DFT results

At the r²SCAN with spin-orbit coupling level, AgGaTeS (Cc, #9) shows a spin splitting at the valence edge in r2SCAN of 22 meV, a linear coefficient of the valence edge's spin splitting in r2SCAN of 0.56 eV Å, a share of Rashba's pattern in the valence edge's spins in r2SCAN of 34 %, a share of the valence edge's spins on one axis in r2SCAN of 66 % and an overall share of the valence edge's spins on one axis in r2SCAN of 66 %.

According to r²SCAN with spin-orbit coupling, Bi₂Si₃O₉ (P6₃/m, #176) has a spin splitting at the valence edge in r2SCAN of 0.000 meV, a linear coefficient of the valence edge's spin splitting in r2SCAN of 0.00 eV Å, a share of Rashba's pattern in the valence edge's spins in r2SCAN of 0.00 %, a spin splitting at the conduction edge in r2SCAN of 0.000 meV and a linear coefficient of the conduction edge's spin splitting in r2SCAN of 0.00 eV Å.